First-principles data

Within r²SCAN+rVV10, I41/a BaWO4 (101) on a Cmc21 Si2N2O (110) substrate is found to have a W_sep of 1.31 J/m2, a shortest interatomic distance across the interface of 1.65 Å and an interface dipole of -2.20 eV. Within r²SCAN+rVV10, P4mm PbTiO3 (100) on a P63/mmc MoS2 (0001) substrate is found to have a W_sep of 0.514 J/m2, a shortest interatomic distance across the interface of 2.84 Å and an interface dipole of 0.198 eV. P63/mmc Zr (10-10) on an I4/mcm Mo5Ge3 (100) substrate was studied in r²SCAN+rVV10, where its W_sep equals 3.34 J/m2, its shortest interatomic distance across the interface equals 2.46 Å and its contact potential V_c equals -0.392 eV. Im-3m Nb(110) on P4/mmm MnPd(101) was studied in r²SCAN+rVV10, where its W_sep equals 3.63 J/m2, its shortest interatomic distance across the interface equals 2.60 Å and its contact potential V_c equals -0.0276 eV. WSi2N4 on WSe2 was studied in HSE06 with r²SCAN's spin-orbit shift, where its calculated band gap of WSe2 equals 1.72 eV and its calculated band gap of WSi2N4 equals 2.73 eV. Within r²SCAN+rVV10, Im-3m Nb(110) on P4mm PbTiO3(100) is found to have a shortest interatomic distance across the interface of 2.08 Å and an interface dipole of 1.21 eV. Within r²SCAN+rVV10, Pm-3n Nb3Te (100) on a Pnma GeSe (001) substrate is found to have a shortest interatomic distance across the interface of 2.49 Å and an interface dipole of -0.504 eV. Bi2PtPdSr [#11] was studied in r²SCAN+rVV10, where its shear modulus equals 17 GPa and its Young's modulus E equals 48 GPa. F-43m GaP(110) on Fd-3m Ge(100), fit 4 was studied in r²SCAN+rVV10, where its shortest interatomic distance across the interface equals 2.31 Å and its interface dipole equals 0.0441 eV. Within r²SCAN+rVV10, F-43m BeS (100) on a Pnnm OsSb2 (101) substrate is found to have a W_sep of 1.13 J/m2, a shortest interatomic distance across the interface of 2.31 Å and an interface dipole of 0.649 eV. Within r²SCAN+rVV10, Pbcn CaNb2O6 (010) on a Fm-3m CaF2 (110) substrate, lattice match 2 is found to have a W_sep of 0.970 J/m2, a shortest interatomic distance across the interface of 2.08 Å and an interface dipole of 2.47 eV. Within r2SCAN, D03 GaFe3 [#225] is found to have a volumetric mass density of 8.10 g cm⁻³, a formation energy with respect to competing phases of 65 meV per atom, a cohesive energy of the solid of 4.27 eV per atom and a DOS at E_F of 1.19 per eV per atom. Within r²SCAN+rVV10 with HSE06 band edges, P6422 TaSi2(10-10) on Pnma Ca3SiO(001) (remark: this method failed a lab check: a barrier's change between two metals on one substrate) is found to have an electron Schottky barrier of 0.740 eV and a hole Schottky barrier of -0.187 eV. Within HSE06 + spin-orbit coupling, the interface of GaN with AlN, pseudomorphic on GaN(0001) is found to have a CBM of AlN relative to GaN of 1.36 eV, a calculated band gap of GaN of 3.22 eV and a calculated band gap of AlN of 5.08 eV. Experiment gives the interface of AlN with GaN (zincblende) a conduction band offset of 1.4 eV (in size, at Gamma point). a F-43m InSb (110)/P4/nmm LaCuOS (102) junction was studied in r²SCAN+rVV10 with HSE06 band edges, where its VBM of InSb relative to LaCuOS equals 0.212 eV and its CBM of InSb relative to LaCuOS equals -2.56 eV. Within r²SCAN+rVV10, Pbca PdSe2 (001) on a Pnma CaZrO3 (010) substrate is found to have a W_sep of 0.614 J/m2, a shortest interatomic distance across the interface of 2.98 Å and an interface dipole of -0.383 eV.